formula, system, functional, remark, result
clean W(110) surface, "MoF6 adsorbed on a full inhibitor layer of butanethiol (bound by BuSH → C4H9S* + ½ H2; 6.1 per nm²), less one molecule per cell,, 1.48 nm² cell", transition-state theory on rev-vdW-DF2//r²SCAN+rVV10, "not checked against measurements; the inhibitors move aside, over an unknown barrier; the reference layer relaxed to a lower form; with estimated vibrations", Arrhenius E_des for intact molecular desorption at 400 °C 2.46 eV; log10 of the molecular desorption rate constant in s⁻¹ at 250 °C -7.2; log10 of the molecular desorption rate constant in s⁻¹ at 400 °C -1.9; log10 of the molecular desorption rate constant in s⁻¹ at 550 °C 1.5
"TiN (100), bare", "reaction [C3H7O]* + MoCl5 → Cl* + [C3H7O]MoCl4 at a full inhibitor layer of isopropanol (bound by iPrOH → C3H7O* + ½ H2; 5.0 per nm²), 1.78 nm² cell", optB88-vdW//r²SCAN+rVV10, "not checked against measurements; from a constrained structure, not a true saddle", energy of the transition state with respect to the separated reactants 1.00 eV
monoclinic HfO2(-111) hydroxylated to 2.3 OH/nm² at terminal sites and 2.3 OH/nm² at bridging sites, "MoO2Cl2 adsorbed on a full inhibitor layer of butanethiol (bound by BuSH + OH* → C4H9S* + H2O; 3.8 per nm²), less one molecule per cell,, 1.31 nm² cell", optB88-vdW//r²SCAN+rVV10, not checked against measurements, ΔE_ads for the molecularly adsorbed state (negative = stable) -1.86 eV
clean Ru(0001) surface, "TiBr4 adsorbed on a full inhibitor layer of butanethiol (bound by BuSH → C4H9S* + ½ H2; 5.7 per nm²), 1.57 nm² cell", r²SCAN+rVV10, -, "smallest separation between an Br atom of the molecule and an H atom of an inhibitor 2.94 Å; z(Ti, precursor) − z(top heavy atom, undisturbed layer) 3.0 Å; adsorbate net charge from Bader analysis -0.37 e"
"methylated amorphous SiO2 (a model of SiOCH), with 2.8 Si-CH3 and 1.4 OH per nm², carrying the product of O-H* + CoCp(CO)2 → O-Co(CO)2* + CpH", "H2 adsorbed, 1.45 nm² cell", r²SCAN+rVV10, one patch of a glass that a learned potential made; the slab may have a lower form, "adsorption-induced change in cell dipole moment, positive with the positive end outward 0.14 e Å; zero-point energy correction to the adsorption energy 0.15 eV; harmonic adsorption entropy at 250 °C and 1 bar -110 J/(mol K)"
clean Cu(111) surface, "reaction [C6H6N]* + SiH(NMe2)3 → NMe2* + [C6H6N]SiH(NMe2)2 (SiH(NMe2)3 = tris(dimethylamino)silane) at a full inhibitor layer of aniline (bound by aniline → C6H6N* + ½ H2; 5.4 per nm²), 1.48 nm² cell, gas at 10 Pa", transition-state theory on rev-vdW-DF2//r²SCAN+rVV10, "not checked against measurements; a higher saddle may lie on the way; a surface atom is drawn up, over an unknown barrier; an inhibitor lifts off the surface, over an unknown barrier; from a constrained structure, not a true saddle; with estimated vibrations", "Ea(from adsorbed state, 250 °C) in the Arrhenius rate law 1.83 eV; base-10 logarithm of the unimolecular rate constant from the adsorbed state in s⁻¹ at 250 °C -5.5; log10(k_−1/s⁻¹) for the reverse step at 250 °C 7.1; log10 of the reaction probability at 250 °C -21.4"